crystal; method; remark; Zr–V pair migration energy along [11̄0] (Cu sites) [eV]; Zr–V pair migration energy along [112̄] (Cu sites) [eV]
Zr diffusion along the Σ3(111)[11̄0] symmetric tilt GB in fcc Cu; RPBE; the same calculation in r2SCAN missed its lab check; 0.57; 0.57